Calculations on a neutral missing aluminum atom (v_Al) in L21 AlFeCo2 (supercell size: 32 atoms) with DFT (PBEsol) yield an average outward relaxation of the first-neighbor shell around the defect of -0.069 angstrom and a greatest distance moved by any host atom of 0.069 angstrom.